First-principles data

When the surface reaction SiHN(C(CH3)(NCH(CH3)2))(CH(CH3)2)(ads) → SiN(C(CH3)(NCH(CH3)2))(CH(CH3)2)(ads) + H(ads) on CoSi(100) with Co/Si termination is calculated with rev-vdW-DF2 (remark: not checked against measurements), the ΔrE for separately adsorbed species is 0.23 eV.
When an In atom (bonded to 6 O; 3.76 Å from the defect) at an O vacancy holding two H (charge +2; as one H on metal and a hydroxyl; the missing O was bonded to 3 In; nearest metals In at 1.8 Å, In at 2.2 Å, In at 2.3 Å, In at 3.7 Å and In at 3.7 Å) in amorphous In-Ga oxide (In:Ga = 3:1) is calculated with DFT-r2SCAN (remark: such values missed their lab check, which had only other elements; a learned potential made the glass), the ¹¹⁵In quadrupolar coupling constant C_Q is 189 MHz and the quadrupole asymmetry parameter η is 0.55.
When nickel on the Al sublattice at the Σ3 (111)[1-10] symmetric tilt grain boundary in NiAl with the CsCl structure (1.76 solutes per nm² of boundary) is calculated with PBEsol + Landauer transport (remark: the same calculation in r2SCAN missed its lab check on pure metals' clean boundaries; may not be converged), the added area-specific resistance vs. the undoped boundary is 0.228 fΩ m², the specific resistance (resistance × area) is 0.907 fΩ m², the average probability of electron reflection is 49.5 % and the ballistic Landauer conductance per unit area is 0.5461 ×10¹⁵ S/m².
When the reaction SiHOC(CH3)(CHC(CH3)(O))* → SiOC(CH3)(CHC(CH3)(O))* + H* on Ir(111) is calculated with rev-vdW-DF2 (remark: not checked against measurements), the ΔrE for separately adsorbed species is 0.01 eV.
We ran HSE06-D3(BJ)//r2SCAN+rVV10 on the reaction O-H* + HfCl4 → O-HfCl3* + HCl at a full inhibitor layer of ethanethiol (bound by EtSH + OH* → C2H5S* + H2O; 3.3 per nm²) on a-HfO2 with an OH site density of 6.7 sites/nm² (cell footprint 1.19 nm²) (remark: not checked against measurements; one patch of a glass that a learned potential made; the separated products may be too high) and found that its ΔEr for non-interacting reactants going to non-interacting products is -0.83 eV.
When a single ruthenium adatom on Mo(110) whose surface layer is a quarter Sn is calculated with RPBE (remark: not checked against measurements; the added element's arrangement is assumed), the Ed (hopping, easiest direction) is 1.134 eV and the Ea for exchange with a surface atom is 0.753 eV.
We ran r2SCAN+rVV10 on an anatase TiO2 supercell of 8 formula units with 2 Ti replaced by Al and 1 O vacancy (lowest arrangement found, (101) film at -2% biaxial strain, space group P-1) (remark: not checked against measurements; the anatase cell is partly reconstructed; functionals give different space groups; for one orientation of the dopants) and found that its O weight at the valence band maximum (VBM) is 0.96 and its Ti character of the CBM is 0.97.
When O vacancy near the amorphous Al2O3/amorphous In3GaZn2O8 interface (d = 0.4 Å from interface 1 into a-Al2O3, local coordination 3 × Al, EF = EV (a-In3GaZn2O8), μ ref. O2 molecule) is calculated with HISS (remark: one site in one model; not checked against measurements), the defect formation energy E_f for q = +1 is 3.02 eV and the defect formation energy E_f for q = 0 is 6.46 eV.
When a single Os self-diffusion hop by the vacancy mechanism in tetragonal Os2Al3 (space group I4/mmm, #139) (migration path of 3.03 Å, initial-to-final site vector (0, 0, 0.21) in crystal coordinates) is calculated with DFT-PBEsol (remark: not checked against measurements), the activation barrier for the jump is 2.47 eV.
We ran DFT-r2SCAN on an O atom (neighbours Ga at 1.83 Å (which has 5 O), In at 2.10 Å (6 O), In at 2.15 Å (5 O)) in a-InGaZnO4 (cooling rate 3 K/ps) (sample 7, generated by quenching, no defect introduced) (remark: not checked against measurements; a learned potential made the glass) and found that its O 1s BE shift (initial state only) vs. mean O BE of the defect-free film is -0.61 eV.
When a full inhibitor layer of aniline (bound by aniline + OH* → C6H6N* + H2O) on La2O3(0001) (hexagonal, hydroxylated, 10.0 OH/nm²) (1.20 nm² slab cell, inhibitor loading 3.3 molecules/nm²) is calculated with r2SCAN+rVV10 (remark: sensitive to the site; the full layer is unfavourable at 200 °C and 100 Pa; the slab has a lower form), the slab highest occupied molecular orbital (HOMO) energy, E − E_vac is -4.66 eV and the LUMO energy of the slab relative to the vacuum level is -1.90 eV.
We ran HSE06 on r2SCAN geometries on an O atom (bonded to 1 In, 1 Ga and 1 Zn; 3.29 Å from the defect) at interstitial H (charge -1; as H on metal; nearest metals In at 1.7 Å, Zn at 2.3 Å, Ga at 3.0 Å, In at 3.4 Å and In at 3.4 Å) in amorphous multicomponent oxide with In, Ga and Zn cations in a mole ratio of 2:1:1 (remark: such values missed their lab check; a learned potential made the glass; usually not the lowest form at this charge) and found that its NQCC C_Q for ¹⁷O is 5.42 MHz.
We ran DFT-r2SCAN on a near-interface C dangling bond with three Si back-bonds at nitrided SiO2 on polar-face 4H-SiC (0.9 Å into the 4H-SiC from interface 2, the C face, (000-1), of 4H-SiC against nitrided SiO2, total charge 0, reaction: C• + H2 → C-H + H) (remark: one path at one site in one model; the same calculation in HSE06 missed its lab check) and found that its forward reaction barrier is 0.13 eV, its reverse reaction barrier is 0.08 eV and its energy difference between final and initial states, E_f − Ei is 0.05 eV.
When rhodium vacancy migration in fcc Rh (path: a nearest-neighbour hop) is calculated with DFT-r2SCAN, the migration barrier Em is 1.87 eV.
We ran r2SCAN+rVV10 on the reaction Si-N + NH3 → Si-NH2 + H-N of one molecule with one Si-N bond in a-Hf2Si2O5N2 (one typical 1.72 Å Si–N bond, bonded neighbours: 2 O and 2 N for the target Si, 3 Si for the outgoing N, whose back-bonds lie at 109° and 128° to the bond) (remark: this method missed its lab check on reaction energies; a learned potential made the glass; other bonds change too; the search is unsure in glasses with a metal; the attacked bond doesn't fully break) and found that its ΔG of reaction at 25 °C, 1 bar per gas is 2.01 eV, its ΔG of reaction at 400 °C, 1 bar per gas is 2.68 eV and its ΔG of reaction at 900 °C, 1 bar per gas is 3.53 eV.
When the reaction PCl3 → PCl2* + Cl* on bare Si(100) in the p(2×2) buckled-dimer reconstruction (A = 1.18 nm², P = 10 Pa) is calculated with transition-state theory on optB88-vdW//r2SCAN+rVV10 (remark: r2SCAN+rVV10 missed its lab check on sticking probabilities; an upper limit; no saddle was found), the base-10 logarithm of the per-site net rate in s⁻¹ at 150 °C, assuming no competing reactions is 4.3, the base-10 logarithm of the per-site net rate in s⁻¹ at 250 °C, assuming no competing reactions is 4.3, the base-10 logarithm of the per-site net rate in s⁻¹ at 350 °C, assuming no competing reactions is 4.3 and the base-10 logarithm of the per-site net rate in s⁻¹ at 450 °C, assuming no competing reactions is 4.2.
We ran DFT-PBEsol on La-substituted wurtzite AlN (16.7% cation-site substitution) ((0001) film, +1% biaxial strain, one Al40La8N48 SQS) (remark: the same calculation in r2SCAN+rVV10 missed its lab check) and found that its electronic dielectric constant in the basal plane is 5.65 and its out-of-plane optical dielectric constant (parallel to c) is 5.76.
We ran RPBE + dilute-defect thermodynamics on an aluminum-on-zirconium antisite defect (Al_Zr) in hexagonal Zr4Al3 (space group P6/mmm, #191) (multiplicity 2, site-symmetry group -6m2) (remark: not checked against measurements) and found that its effective formation energy at 300 °C in the stoichiometric crystal is 1.41 eV, its apparent defect formation energy at 300 °C, 0.2 at.% excess Al is -0.01 eV and its apparent defect formation energy at 300 °C, 0.2 at.% excess Zr is 2.83 eV.
When the reaction Al(N(CH3)2)(CH3)2* → Al(N(CH3)2)(CH3)* + CH3* on Al/Sc-terminated Al3Sc(111) is calculated with optB88-vdW//rev-vdW-DF2 (remark: the same calculation in rev-vdW-DF2 missed its lab check), the activation energy (Ea) relative to the adsorbed reactant state is 0.57 eV and the transition-state energy referenced to the vapor-phase reactant is -1.14 eV.
When the gas-phase reaction W(OtBu)6 → W(OH)(OtBu)5 + Me2C=CH2 is calculated with transition-state theory on ωB97M-V (remark: not checked against measurements), the log10 k∞ (s⁻¹) at 200 °C is -8.3, the log10 k∞ (s⁻¹) at 300 °C is -4.5 and the log10 k∞ (s⁻¹) at 400 °C is -1.9.
We ran DFT-HSE06 on a carbon–hydrogen defect pair (C_Al–H_i) in alpha-Al2O3 (charge -1, spin 1/2, about C1 symmetry, nucleus: Al with 6 O at 1.83 to 2.02 Å, 2.94 Å from the atom with the most spin) (remark: this charge is never the stable one; the isotropic part lacks core polarization) and found that its ²⁷Al isotropic hyperfine coupling constant is 7.60 MHz and its axial part b of the aluminum-27 hyperfine interaction (A∥ = A_iso + 2b) is 1.05 MHz.
We ran DD-r2SCAN on an arsenic–nitrogen defect pair (As_Si–N_O) in α-quartz SiO2 (space group P3221, #154) (lowest formation energy configuration for each q) (remark: not checked against measurements) and found that its relaxation volume for q = +1, EF at the VBM is -4.7 Å³ and its defect relaxation volume in charge state +1 at EF = E_CBM is 16.0 Å³.
We ran HSE06 on r2SCAN geometries on an In atom (bonded to 6 O; 2.65 Å from the defect) at an O vacancy holding two H (charge +2; as one H on metal and a hydroxyl; the missing O was bonded to 4 In; nearest metals In at 2.1 Å, In at 2.2 Å, In at 2.3 Å, In at 2.3 Å and In at 3.4 Å) in amorphous multicomponent oxide with In, Ga and Zn cations in a mole ratio of 10:1:1 (remark: such values missed their lab check, which had only other elements; a learned potential made the glass) and found that its ¹¹⁵In quadrupolar coupling constant C_Q is 205 MHz.
We ran r2SCAN+rVV10//rev-vdW-DF2 on Ta(CO) adsorbed on Si-terminated TaSi2(10-12) (remark: the same calculation in rev-vdW-DF2 missed its lab check; the surface itself rearranges) and found that its reaction energy to form it from solid tantalum and gaseous CH4, H2O and H2 is 1.39 eV.